Calculated properties

a free-standing (111) film of 5 cation layers cut from monoclinic (P21/c) Hf0.5Zr0.5O2, Hf and Zr in alternate planes, with 2 × (O replaced by NH) on each face per 49 Å² cell; r2SCAN+rVV10 (remark: not checked against measurements; sensitive to the arrangement of H; the k-mesh can miss a band edge); ionization energy averaged over both surfaces 6.07 eV; Eea averaged over the two sides 1.93 eV; calculated Eg (counting any surface states) 4.15 eV
vacuum-separated HfO₂ (110) slab containing 6 cation planes and constructed from the tetragonal structure (space group P42/nmc), indices for (a, b, c) = (3.6, 3.6, 5.2) Å, 2 HF(ads) per 26 Å² on each side; r2SCAN+rVV10 (remark: not checked against measurements; it may have no barrier to the lower form; sensitive to the arrangement of H; only metastable; the k-mesh can miss a band edge); ionization energy averaged over both surfaces 7.48 eV; Eea averaged over the two sides 2.17 eV; calculated Eg (counting any surface states) 5.30 eV
a free-standing (110) film of 10 cation layers cut from zinc blende (F-43m) AlN, indexed on a 4.4 × 4.4 × 4.4 Å cell, 2×2 cell, with 3 H2O taken up on each face per 54 Å² cell; r2SCAN+rVV10 (remark: not checked against measurements; sensitive to the arrangement of H; the k-mesh can miss a band edge); ionization energy averaged over both surfaces 5.35 eV; Eea averaged over the two sides 2.36 eV; calculated Eg (counting any surface states) 2.99 eV
free-standing (011) slab of monoclinic (P21/c) ZrO₂ with 8 cation layers, 38 Å² surface cell, each side modified by 1 × (−3 O, +2 N); HSE06 on r2SCAN+rVV10 geometries (remark: this method missed its lab check; the k-mesh can miss a band edge); ionisation potential from the bulk valence band maximum averaged over the two faces 6.42 eV
substrate-free brookite-type TiO₂ film ((010) orientation, 2 cation layers), indices based on a 9.2 × 5.4 × 5.1 Å unit cell, bare surfaces; r2SCAN+rVV10 (remark: not checked against measurements; the film left that phase as it relaxed, and what it became depends on the search; the k-mesh can miss a band edge); ionization energy averaged over both surfaces 8.59 eV; Eea averaged over the two sides 4.70 eV; calculated Eg (counting any surface states) 3.89 eV
(100) slab in vacuum with 5 cation layers cleaved from bulk θ-Al₂O₃ (space group C2/m), indices based on a 11.8 × 2.9 × 5.6 Å unit cell, bare surfaces; r2SCAN+rVV10 (remark: not checked against measurements; the k-mesh can miss a band edge); IP (surface with the higher vacuum level) 8.52 eV; surface ionization potential on the side where the vacuum level lies lower 5.90 eV; electron affinity (EA) at the higher-vacuum-level face 4.52 eV; χ (surface with lower E_vac) 1.90 eV; calculated Eg (counting any surface states) 4.00 eV
a free-standing (11-20) film of 3 cation layers cut from wurtzite (P63mc) ZnO, bare; one-shot HSE06 on r2SCAN+rVV10 orbitals and geometries (remark: this method missed its lab check; the k-mesh can miss a band edge); ionisation potential from the bulk valence band maximum averaged over the two faces 6.97 eV
(101̄0) slab in vacuum with 6 cation layers cleaved from bulk wurtzite GaN (space group P6_3mc), in-plane lattice constants optimized, areas taken before relaxation, unpassivated; one-shot HSE06 on r2SCAN+rVV10 orbitals and geometries (remark: this method missed its lab check; the k-mesh can miss a band edge); ionisation potential from the bulk valence band maximum averaged over the two faces 6.59 eV
free-standing rutile (P42/mnm) SnO₂(110) slab with 4 cation layers, 2×1 surface unit cell, area 43 Å², HCl adsorbed on both sides, 2 on each; one-shot HSE06 on r2SCAN+rVV10 orbitals and geometries (remark: not checked against measurements; sensitive to the arrangement of H; the k-mesh can miss a band edge); ionization energy averaged over both surfaces 7.85 eV
a free-standing (001) film of 6 cation layers cut from monoclinic (P21/c) HfO2, 2×1 cell, bare, doped with 2 Gd for Hf and 1 O vacancy per 53 Å² cell, dopants in the outermost cation layer; r2SCAN+rVV10 (remark: not checked against measurements; includes a lasting rearrangement of the host; the k-mesh can miss a band edge; 4f levels left out); IP (surface near the dopants) 6.18 eV; ionization energy I of the face farther from the dopants 7.39 eV; electron affinity (E_vac − EC), near-dopant face 2.14 eV; EA (far face) 3.34 eV; calculated Eg (counting any surface states) 4.05 eV
unsupported (100) nanosheet of 8 cation layers taken from cubic rock-salt MgO (Fm-3m), 2×2 surface unit cell, area 35 Å², H₂O adsorbed on both sides, 5 on each; one-shot HSE06 on r2SCAN+rVV10 orbitals and geometries (remark: this method missed its lab check; some molecules are loosely bound and turn easily; sensitive to the arrangement of H; the k-mesh can miss a band edge); ionisation potential from the bulk valence band maximum averaged over the two faces 5.36 eV